methylated amorphous SiO2 (a model of SiOCH), with 2.8 Si-CH3 and 1.4 OH per nm², WCl5 adsorbed, 1.45 nm² cell by transition-state theory on optB88-vdW//r²SCAN+rVV10 (remark: not checked against measurements; one patch of a glass that a learned potential made; the slab may have a lower form) -> Arrhenius parameter E_a of molecular desorption at 250 °C 0.85 eV, log10 of the molecular desorption rate constant in s⁻¹ at 150 °C 7.5, log10 of the molecular desorption rate constant in s⁻¹ at 250 °C 9.4, log10 of the molecular desorption rate constant in s⁻¹ at 350 °C 10.7, log10 of the molecular desorption rate constant in s⁻¹ at 450 °C 11.7